vdW-DF-C09 run on β-As2Te3, (0001) biaxial strain, ε = +0.75% finished: E(ε) − E(0) = 0.874 meV/atom, average in-plane normal stress (+ tensile, − compressive) = 0.714 GPa
DFT-r2SCAN run on Ir2Sn2SeS (Pc, monoclinic), +2.4% equibiaxial strain in (010), other strain components zero finished: E(ε) − E(0) = 21.27 meV/atom, average in-plane normal stress (+ tensile, − compressive) = 6.814 GPa
PET-MAD-S 1.6 (machine-learned potential) run on In2Ga4AlSb7 (R3m, rhombohedral), (11-20) biaxial strain, ε = +3% finished: E(ε) − E(0) = 15.89 meV/atom, average in-plane normal stress (+ tensile, − compressive) = 2.675 GPa
EAM (force field) run on NiAl3 (Pmmm, orthorhombic), (001) biaxial strain, ε = -1.6% finished: E(ε) − E(0) = 2.789 meV/atom, average in-plane normal stress (+ tensile, − compressive) = -1.951 GPa